ordered Zr0.5Ti0.5MoSi2 (No. 25), -1% axial strain in the [001] direction by LDA => density of states within about 0.2 eV of the Fermi level 0.599 states/eV per atom